Computed values

At the bond-order (force field) level, tetragonal Cd2SeTe (P-4m2) shows a volume of 30.6 Å³/atom.

At the MACE-MPA-0 (machine-learned potential) level, rhombohedral Zr5C4 (R-3m) shows an elastic constant C44 of 82.90 GPa, a Poisson's ratio (Hill average) of 0.258, a longitudinal speed of sound in a polycrystal of 7.338 km/s, a transverse speed of sound in a polycrystal of 4.193 km/s and an elastic Debye temperature of 567.6 K.

At the HSE level, hexagonal Zr4C2SbS (P-6m2) shows a volume of 16.5 Å³/atom.

According to HSE, tetragonal Ti2Nb3Ru5 (P4/mmm) (at 5 GPa) has a computed band gap of 0.00 eV.

According to HSE, Au4Cu3Hg (I4/mmm) has a bulk modulus of 129 GPa.

At the r²SCAN level, Rb3TaS4 (I-43m) (on the lattice of Rb3TaSe4) shows a hole mass (harmonic mean over directions) of 1.836 m_e.

According to HSE, La4PdO8 (Cmmm) has an energy of formation of -2.72 eV/atom.

According to GGA-PBEsol, RuAl2 (Fddd) has a volume of 13.7 Å³/atom.